Computed values

clean (110) surface of molybdenum, recoil ejection of Mo from the surface, Mo PKA (outermost, 10 Mo–Mo bonds to the surface), E_PKA = 8.041 eV at 0° to the outward normal, 0.84 nm² cell, 0 K, 1 trajectory | r2SCAN molecular dynamics | sphere-integrated magnetic moment on the Mo after 138.38 fs 4.45 Bohr magnetons | sphere-integrated magnetic moment on the Mo after 174.38 fs 4.52 Bohr magnetons | sphere-integrated magnetic moment on the Mo after 216.38 fs 4.55 Bohr magnetons